DFT results

At the r2SCAN+rVV10 level, SrZnSbF [P4/nmm] shows a density of 5.68 g/cm³, an energy above competing phases of -18 meV/atom and a cohesive energy of 3.80 eV/atom.